With PBEsol+SOC, we obtain for NiGaSn in F-43m an electron–phonon coupling constant λ of 0.34, a percentage of the electron-phonon coupling constant λ from the three lowest branches of 45 %, a critical temperature for superconductivity of 0.00 K, a Tc^aniso of 0.00 K, an electronic specific heat coefficient γ including electron-phonon enhancement of 3.1 mJ/(K² mol of formula units) and a density of states at the Fermi level for both spins of 0.33 per eV per atom.